Calculated properties

Ti(NH3)I4* → Ti(NH2)I4* + H* on N/Ti-terminated TiN(100) by rev-vdW-DF2 (remark: this method puts whole depositions too far uphill) → reaction energy (each species adsorbed separately) 0.78 eV
pristine monoclinic ZrO2(-111), ligand transfer O* + NbCl5 → O-NbCl4* + Cl*, which hands Cl to a top Zr atom (originally bonded to 6 O), 1.33 nm² supercell by HSE06-D3(BJ)//r2SCAN+rVV10 (remark: not checked against measurements; the ligand ends on another atom) → reaction energy (from the separated reactants to the product, at the best site found) -4.30 eV
α-cristobalite SiO2(101) with an F coverage of 4.9 nm⁻², ligand transfer F* + Hacac → acac* + HF, which hands acac to a top Si atom (originally bonded to 3 O and 1 F), 1.63 nm² supercell by ωB97M-V//r2SCAN+rVV10 (remark: not checked against measurements; the product has a lower form) → reaction energy (from the separated reactants to the separated products) 0.67 eV, desorption energy of the gaseous product 0.44 eV
the reaction CHC* → C2* + H* on Si-terminated tetragonal MoSi2(112) by rev-vdW-DF2 (remark: not checked against measurements) → reaction energy (each species adsorbed separately) 1.06 eV
clean Si(001)-2×1 with a single Sb atom immediately beneath the site, reaction Si2H6(g) → Si2H5* + H* (dissociative adsorption) at the two atoms of one dimer (bare Si and bare Si), 2.36 nm² supercell by r2SCAN+rVV10 (remark: not checked against measurements) → reaction energy (from the separated reactants to the product) -2.37 eV, reaction energy (from the separated reactants to the product, at the best site found) -2.65 eV
stepped Si(001)-2x1:H surface, SB steps, rebonded edge structure, reaction SiHSiH3(g) + H* → SiH2(SiH3)* (insertion in a surface bond) at a surface Si atom that is rebonded to a step, 4.73 nm² supercell by rev-vdW-DF2//r2SCAN+rVV10 (remark: not checked against measurements; a structure isn't fully relaxed) → reaction energy (from the separated reactants to the product) -2.84 eV
the reaction C2* → 2 C* on Mo(110) precovered with 10.7 O per nm², 1.12 nm² cell by RPBE//rev-vdW-DF2 (remark: not checked against measurements; the layer rearranges into a higher form than its reference, and a lower one may exist; the layer has a lower arrangement that the search missed) → reaction energy (each species adsorbed separately) -1.47 eV
H-transfer step from adsorbed CHNHCHC to the Ni(111) surface, CHNHCHC* → CCHNHC* + H* by optB88-vdW//rev-vdW-DF2 (remark: not checked against measurements) → reaction energy (each species adsorbed separately) -0.26 eV
the reaction H2* → 2 H* on Si-terminated C49-TiSi2(021) (axes a < c < b) by optB88-vdW//rev-vdW-DF2 (remark: not checked against measurements) → reaction energy (each species adsorbed separately) -0.72 eV
the reaction Ta(C2H5)Cl4* → Ta(C2H4)Cl4* + H* on Al-terminated Al3Ta(110) by optB88-vdW//rev-vdW-DF2 (remark: this method puts whole depositions too far uphill) → reaction energy (each species adsorbed separately) 0.32 eV
OH-terminated amorphous Al2O3 (7.2 OH nm⁻²), reaction [CH3S]* + MoCl5 → Cl* + [CH3S]MoCl4 at a full inhibitor layer of methanethiol (bound by MeSH + OH* → CH3S* + H2O; 4.5 per nm²), less one molecule per cell,, surface cell area 1.11 nm² by r2SCAN+rVV10 (remark: not checked against measurements; one patch of a glass that a learned potential made; the slab has a lower form) → reaction energy (from the separated reactants to the adsorbed products) -1.75 eV, reaction energy (from the separated reactants to the separated products) -0.98 eV
CCHCHCHCC(a) → CCHCHCHC(a) + C(a) on the ruthenium (0001) surface by optB88-vdW//rev-vdW-DF2 (remark: not checked against measurements) → reaction energy (each species adsorbed separately) -0.72 eV
reaction SiH3CH2CHCH2(a) → SiH2CH2CHCH2(a) + H(a) on PtSi(011), Si termination, b < a < c axis convention by optB88-vdW//rev-vdW-DF2 (remark: not checked against measurements) → reaction energy (each species adsorbed separately) -0.87 eV
non-crystalline Si3N4 with 4.3 surface NH2 and 4.3 surface NH per square nanometer, reaction N-H* + MoO2Br2 → N-MoO2Br* + HBr at a full inhibitor layer of acetylacetone (enol) (bound by Hacac + NH2* → C5H7O2* + NH3; 3.4 per nm²), less one molecule per cell,, surface cell area 1.16 nm² by rev-vdW-DF2//r2SCAN+rVV10 (remark: not checked against measurements; its edge-sharing tetrahedra may be unusually reactive; one patch of a glass that a learned potential made; the slab has a lower form) → reaction energy (from the separated reactants to the separated products) 0.68 eV
the reaction star-C4* → CCC* + C* on Si-terminated Mo3Si(110), star-C4: three bare carbon atoms around a fourth by rev-vdW-DF2 (remark: not checked against measurements; the surface itself rearranges) → reaction energy (each species adsorbed separately) -0.35 eV
the reaction Rh(Cp)* → Rh* + (Cp)* on Si-terminated MnP-type RhSi(011) (axes b < a < c) by r2SCAN+rVV10//rev-vdW-DF2 (remark: this method puts whole depositions too far uphill) → reaction energy (each species adsorbed separately) 1.46 eV